crystal & symmetry & system & functional & remark & result \\
\hline
CuAg$_{3}$Zn$_{2}$Si$_{2}$S$_{8}$ & P1 & +2% strain along [010], no Poisson relaxation & MACE-MPA-0+D3(BJ) (machine-learned potential) & - & ΔE vs. the undeformed cell 2.337 meV atom⁻¹; uniaxial stress (tension positive) 1.872 GPa \\
ScBi$_{2}$SeS$_{3}$Cl & Cm & +0.75% (001) biaxial strain & r2SCAN meta-GGA & - & ΔE vs. the undeformed cell 0.781 meV atom⁻¹; average in-plane stress (tensile positive) 0.742 GPa \\
Sc$_{5}$Ag$_{4}$Zn & P4/mmm & -4.5% strain along [110], no Poisson relaxation & HSE06 hybrid DFT & doubtful & ΔE vs. the undeformed cell 18.23 meV atom⁻¹ \\
InAlWO6 & P-31c & (11-20) plane strained biaxially by +1.2% & DFT (PBEsol) & - & ΔE vs. the undeformed cell 2.583 meV atom⁻¹; average in-plane stress (tensile positive) 3.397 GPa \\
calcium orthostannate & Pbam & (100) in-plane biaxial strain of +3%, no out-of-plane cell relaxation & DFT (PBEsol) & doubtful: two programs disagree under PBEsol & ΔE vs. the undeformed cell 20.09 meV atom⁻¹ \\
σ-Ta2Al & P42/mnm & +2.4% biaxial strain in the (001) plane, other dimensions held & r2SCAN meta-GGA & doubtful & ΔE vs. the undeformed cell 25.39 meV atom⁻¹ \\
zinc selenide & - & applied [110]–[001] shear of +1.2% & r2SCAN meta-GGA & - & ΔE vs. the undeformed cell 0.417 meV atom⁻¹; τ$_{shear}$ 0.490 GPa \\
ordered Cd$_{0.25}$Hg$_{0.5}$Zn$_{0.25}$Te & I-4 & +0.8% (001) biaxial strain & Stillinger-Weber (force field) & - & ΔE vs. the undeformed cell 0.730 meV atom⁻¹; average in-plane stress (tensile positive) 0.451 GPa \\
MoO3 & Cmcm & +1% uniaxial strain along [010], other dimensions held & BEEF-vdW & doubtful: it relaxed to a cell whose proportions differ from the given one's by over 8% & ΔE vs. the undeformed cell -0.086 meV atom⁻¹; uniaxial stress (tension positive) 0.203 GPa \\
Nb$_{4}$W$_{2}$Mo$_{3}$ & P-3m1 & -1% (0001) biaxial strain & r2SCAN meta-GGA & - & ΔE vs. the undeformed cell 3.440 meV atom⁻¹; average in-plane stress (tensile positive) -3.060 GPa \\
C$_{2}$H$_{12}$F$_{6}$N$_{6}$Ti & C2/m & +1.2% (001) biaxial strain & r2SCAN+D3(BJ) & - & ΔE vs. the undeformed cell 0.620 meV atom⁻¹; average in-plane stress (tensile positive) 0.872 GPa \\
Ti3MoAl2 & P-3m1 & +1.5% uniaxial strain along [0001], other dimensions held & DFT (PBEsol) & - & ΔE vs. the undeformed cell 2.945 meV atom⁻¹; uniaxial stress (tension positive) 3.959 GPa \\